DFT results

At the HSE06-D3(BJ)//r²SCAN+rVV10 level, the reaction GeH4(g) + Cl* → H* + GeH3Cl(g) (exchange with a surface group; the two bonds swap partners) at a surface Sn atom next to Ge on Cl-covered Ge(001)-2×1 (2.56 nm² cell) (remark: not checked against measurements) shows an adsorption energy before reaction (negative if bound) of -0.23 eV, a reaction energy ΔE, separated reactants → separated products of 0.20 eV, a reaction energy to the adsorbed product state, referenced to the separated reactants, before desorption of -0.08 eV and an energy needed to release the adsorbed product into the gas phase of 0.27 eV.
At the r²SCAN+rVV10//rev-vdW-DF2 level, solid C8H5F15Si (SMILES CC[Si](C(F)(F)C(F)(F)F)(C(F)(F)C(F)(F)F)C(F)(F)C(F)(F)F) (molecular crystal, space group P212121, 4 formula units per primitive cell) (remark: the same calculation in rev-vdW-DF2 missed its lab check on differences between like compounds) shows a magnitude of the static lattice energy (vibrations neglected) of 91.4 kJ mol⁻¹ and a ΔH_subl at 298 K (est., static energy less 2RT) of 86.4 kJ mol⁻¹.
According to optB88-vdW//r²SCAN+rVV10, tetrakis(dimethylamido)hafnium adsorbed on a full inhibitor layer of aniline (bound by aniline → aniline*; 1.8 per nm²), less one molecule per cell, on clean (111) facet of Pt (1.67 nm² cell) (remark: not checked against measurements) has a ΔE_ads for the molecularly adsorbed state (negative = stable) of -2.17 eV.
At the LAK on r²SCAN geometries level, an In atom (with a share of the trapped electrons; neighbours O at 2.15, 2.18, 2.19, 2.22 and 2.33 Å; nearest metal Ga at 3.06 Å; 2.11 Å from the defect) at an O vacancy (charge 0; the missing O was bonded to 2 In and 2 Zn; nearest metals Zn at 1.6 Å, Zn at 1.9 Å, In at 2.1 Å, In at 2.5 Å and Ga at 3.4 Å) in amorphous oxide with a metal composition of In:Ga:Zn = 2:1:1 (remark: such values missed their lab check, which had only other elements; a learned potential made the glass; the sign means little, as η is near 1) shows a ¹¹⁵In nuclear quadrupole coupling constant (C_Q) of 175 MHz and a quadrupolar asymmetry of 0.95.
At the ωB97X-D3(BJ) level, gaseous AlHEt2⁺ (doublet, cation of: diethylhydridoaluminium) shows a lowest Hirshfeld spin population on one ethyl ligand of 0.08 and a highest Hirshfeld spin population on one ethyl ligand of 0.76.
At the DFT (PBEsol) level, Hf0.5Zr0.5O2:In,Ta (12.5 and 12.5 cat%, respectively) in the monoclinic P21/c phase (stress-free, one quasi-random Hf12Zr12In4Ta4O64 cell) (remark: not checked against measurements) shows a one third of the trace of the optical dielectric tensor of 5.22.
According to PBE0-D3(BJ)//ωB97X-D3(BJ), gaseous Zn(OH)(iPr-amd) (name: (N,N'-diisopropylacetamidinato)(hydroxo)zinc) (remark: not checked against measurements) has a VIE of 7.47 eV and an adiabatic ionization energy of 7.26 eV.
According to LAK on r²SCAN geometries, a Ga atom (bonded to 6 O; 2.85 Å from the defect) at interstitial H (charge +1; as a hydroxyl; nearest metals Ga at 2.3 Å, In at 2.5 Å, In at 2.5 Å, Ga at 2.7 Å and Ga at 2.9 Å) in a-InGaO (In:Ga = 1:2) (remark: such values missed their lab check; a learned potential made the glass) has a gallium-71 quadrupolar coupling C_Q of 16.1 MHz.
At the binary-encounter-Bethe (BEB) theory on Hartree-Fock orbitals with an ωB97M-V threshold level, gaseous SiF3(NEtMe) (name: (ethylmethylamino)trifluorosilane) (remark: not checked against measurements) shows a peak electron-impact TICS of 14.1 Å² and an electron energy at the peak of the ionisation cross section of 92 eV.
According to r²SCAN+rVV10//rev-vdW-DF2, acac ligand loss from Al(acac)Cl* to form AlCl* + acac* on the Al/Co-terminated (110) surface of CoAl (acac: acetylacetonate) (remark: the same calculation in rev-vdW-DF2 missed its lab check; the program warned about an electronic state; DFT didn't follow the whole path; the slab's lower magnetic state isn't used) has an energy barrier for the surface reaction from the adsorbed initial state of 0.72 eV.
At the transition-state theory on r²SCAN+rVV10 level, the reaction SiMe3(NHSiMe3) → hmds* + H* (by N-H scission, with the H going to the surface's N; SiMe3(NHSiMe3) = hexamethyldisilazane) on pristine TiN(100) (1.16 nm² cell, gas at 10 Pa) (remark: this method missed its lab check on sticking probabilities; the product can fall back, so it assumes a further step that takes 1 s; with estimated vibrations) shows a log10 of the net rate per site in s⁻¹ at 150 °C, ignoring competing reactions of -8.3, a log10 of the net rate per site in s⁻¹ at 250 °C, ignoring competing reactions of -9.3, a log10 of the net rate per site in s⁻¹ at 350 °C, ignoring competing reactions of -10.0 and a log10 of the net rate per site in s⁻¹ at 450 °C, ignoring competing reactions of -10.4.
According to DFT (r2SCAN), an O atom (bonded to 3 Ga; 3.62 Å from the defect) at an O vacancy holding one H (charge -1; as H on metal; the missing O was bonded to 3 Ga; nearest metals Ga at 1.9 Å, Ga at 2.0 Å, Ga at 2.6 Å, Ga at 3.2 Å and Ga at 3.4 Å) in amorphous In-Ga oxide (In:Ga = 1:5) (remark: such values missed their lab check; a learned potential made the glass; metals trap two of the electrons, and in HSE06 such forms are almost never as stable as charge +1) has a C_Q (e²qQ/h) of ¹⁷O of 6.29 MHz and a quadrupolar asymmetry of 0.40.
At the scalar-relativistic r²SCAN level, a neutral Ga atom interacting with a neutral In atom in vacuum (lowest electronic state found, spin-unrestricted) shows a N↑ − N↓ at 1.4 Å separation of 2, a N↑ − N↓ at 1.5 Å separation of 2, a N↑ − N↓ at 1.6 Å separation of 2, a N↑ − N↓ at 1.8 Å separation of 2, a N↑ − N↓ at 2 Å separation of 2 and a N↑ − N↓ at 2.2 Å separation of 2.
According to B3LYP-D4/C-PCM with no outer waters, aqueous [Cu(HO2)2(H2O)3] (square pyramidal, doublet, ligand bound by 2 O, protonated at O ×2; ligand, in any protonation state: peroxide) has a harmonic frequency of the highest-energy normal mode of 3841 cm-1.
According to ωB97M-V//ωB97X-D3(BJ), the dissociation of CCl3I into CCl2I and Cl in the gas phase (remark: not checked against measurements) has a BDE at 0 K of 2.90 eV.
According to ωB97X-D3(BJ), gaseous Nb(O)H3⁻ (doublet, anion of: trihydridooxoniobium) has a R_Nb–O of 1.714 angstrom, a shortest centre–ligand Nb–H bond distance of 1.828 angstrom, a maximum Nb–H distance (central atom to ligand) of 1.904 angstrom, a smallest hydrogen–niobium–hydrogen angle of 91 degrees, a largest hydrogen–niobium–hydrogen bond angle of 115 degrees and a θ_min(H–Nb–O) of 107 degrees.